We ran r2SCAN+U on CoMn2O5(OH) (Pmn21) and found that its calculated smallest direct gap is 1.47 eV.
We ran r2SCAN+rVV10 on chalcopyrite LiInTe2 (I-42d) and found that its calculated smallest direct gap is 1.93 eV. When it is measured, the band gap is 1.46 eV (chalcopyrite).